Calculated properties

With HSEsol, we obtain for Na₂Sr₂(O₂)₃ [C2/m, monoclinic] a calculated VBM–CBM gap of 4.51 eV.